crystal & symmetry & theory & result \\
\hline
tetragonal LaGa$_{2}$Sb & P4/mmm & r2SCAN meta-GGA & E$_{f}$ -0.60 eV atom⁻¹ \\
cubic MgCuAgAl & F-43m & r2SCAN meta-GGA & orbital-resolved DOS at E$_{F}$ for Cu 3d (eV⁻¹ per Cu atom) 0.054; orbital-resolved DOS at E$_{F}$ for Ag 4d (eV⁻¹ per Ag atom) 0.038; orbital-resolved DOS at E$_{F}$ for Al 3p (eV⁻¹ per Al atom) 0.40 \\